MgB2C2 [Pnnm, #58] | PBEsol | εs: 13.2
AuHgRbS2 [Cmme, #67] | PBEsol | mean electronic dielectric constant ε∞: 5.932 | orientationally averaged refractive index in the long-wavelength limit: 2.436